DFT results

We ran HSE06 ΔSCF on r2SCAN+rVV10 geometries on a C atom (in C2H3O2; bonded to 2 O and C) of reacted acetic acid (split into C2H3O2 (on Hf) and H (on O)) on hydroxylated (-111) surface of monoclinic HfO2 (2.3 terminal OH/nm², 2.3 bridging OH/nm², 2.3 H2O/nm²) (θ = 0.76 nm⁻²) (remark: its lab check passed, but had no case like this; other products may be lower; less sure, as electrons probably drifted into a level that the hole pulls down) and found that its core-level C 1s binding energy (from the vacuum level of the adsorbate-free surface, calibrated to one measured line) is 293.81 eV.